crystal  symmetry  method  p-type pinning energy E_pin(p) − E_VBM [eV]  E_C − E_F at the n-type dopability limit [eV]
Sr₂SnS₄  Ama2  r²SCAN+rVV10 with HSE06 band edges  0.96  1.12